Simulation summary

* B1 MgO, Al$_\text{i}$: r2SCAN shortest Al–O bond length, q = +3 1.71 Å, shortest Al–O bond length, q = +1 1.80 Å